Computed values

Calculations on a neutral Sb vacancy (site 5 of 7) in triclinic InGa3Al3Sb7 (space group P1) (28-atom supercell) with HSE06 (remark: doubtful: a missing or small moment may come from starting with too little spin, or none) yield a calculated HOMO-LUMO energy gap ΔEHL of 0.000 eV, a net magnetic moment of the simulation cell (spin only) of 0.000 Bohr magnetons and a highest spin magnetic moment among all atomic sites of 0.000 Bohr magnetons.
With LDA, we obtain for Cu substituting for Mg in MgHgO2 (space group R-3m) (1 in 13) a calculated HOMO-LUMO energy gap ΔEHL of 0.000 eV.